{"formula": "TiV2Mn", "sg": "Immm", "xc": "MACE-MPA-0 (machine-learned potential)", "bulk elastic modulus [GPa]": 169}
{"formula": "cubic ScPt4Au", "sg": "F-43m, #216", "xc": "PBEsol", "mean density of states in a window of roughly ±0.4 eV centred on E_F [states/eV per atom]": 0.573, "polycrystalline shear modulus in the Voigt-Reuss-Hill approximation [GPa]": 83.02, "aggregate Young's modulus Y (VRH) [GPa]": 220.3, "elastic stiffness c11 [GPa]": 296.0, "elastic stiffness c12 [GPa]": 170.1, "elastic stiffness c44 [GPa]": 99.93}
{"formula": "tetragonal Cs2IrClBr5(100) surface", "sg": "I4mm, #107", "case": "3.7 Å film", "xc": "r2SCAN", "electron affinity (EA) [eV]": 5.79}
{"formula": "monoclinic NbAl4", "sg": "Cm, #8", "xc": "PBEsol", "average volume per atom [Å3/atom]": 16.8}
{"formula": "orthorhombic ordered Hg0.5Zn0.5Se", "sg": "Pmn2_1, #31", "xc": "PBEsol", "a [Å]": 4.139, "unit-cell edge length b [Å]": 8.344, "length of lattice vector c [Å]": 5.896, "volumetric mass density [g/cc]": 6.914, "mean nearest-neighbor separation [Å]": 2.492, "mean separation ⟨d⟩ between mercury and its 4 closest neighbors [Å]": 2.647}
{"formula": "trigonal Mn2Ga2S5", "sg": "P-3m1, #164", "case": "neutral Vac_Ga, 36-atom cell", "xc": "rVV10", "remark": "not the ground state; doubtful: the moment doesn't fit the electron count, so bands are partly filled on this k-mesh", "mean density of states in a window of roughly ±0.4 eV centred on E_F [states/eV per atom]": 0.338, "spin polarization near E_F [%]": 34.31, "cell spin magnetic moment [Bohr magnetons]": 36.25, "largest on-site spin moment [Bohr magnetons]": 4.215}
{"formula": "tetragonal LiAg3Cl4", "sg": "I-42m, #121", "xc": "PBEsol", "calculated band gap [eV]": 1.72}
{"formula": "tetragonal AgSO4", "sg": "I-4, #82", "xc": "PBEsol", "formation energy per atom [eV atom⁻¹]": -0.95}
{"formula": "Y2TaPt9", "sg": "P4/mmm", "case": "neutral Ta-on-Pt antisite (site 4 of 4), 24-atom cell, from the pure elements", "xc": "r²SCAN+SOC", "remark": "doubtful: it includes the strain energy of another functional's geometry", "E_f [eV]": 1.42}
{"formula": "tetragonal RbCl2(100) surface", "sg": "I4/mmm, #139", "case": "11.2 Å film", "xc": "LDA", "ionisation energy [eV]": 5.64}
{"formula": "hexagonal CoNiCu2", "sg": "P-6m2, #187", "xc": "EAM (force field)", "bulk elastic modulus [GPa]": 132}
{"formula": "Sc2O", "sg": "P-3m1", "xc": "r2SCAN", "mean density of states in a window of roughly ±0.2 eV centred on E_F [states/eV per atom]": 0.903, "mean Fermi speed [10⁵ m/s]": 2.668}
{"formula": "YLF (LiYF4)", "case": "(001)-oriented surface, 10.7 Å film", "xc": "HSE06", "calculated band gap [eV]": 9.00, "experiment": "bulk LiYF4 (scheelite, I41/a): band gap 10.3 eV (single crystal)"}
{"formula": "Sc2S2BrI", "case": "sheet", "xc": "PBEsol", "calculated width of the largest electronic gap close to E_F [eV]": 1.689, "calculated energy separation between the highest filled and lowest empty states [eV]": 1.689}
{"formula": "K2NiF4-type Sr2VO4", "case": "P_O (next to 1 V), 1 in 20", "xc": "PBEsol+DMFT", "largest persistent d-electron local moment in the paramagnet [Bohr magnetons]": 0.669, "maximum instantaneous local moment of a d shell [Bohr magnetons]": 1.575}
{"formula": "Ge2Si3", "sg": "C2/c", "case": "(001) surface, 9.3 Å film, hydrogen-capped", "xc": "HSE06", "electron affinity (EA) [eV]": 3.19}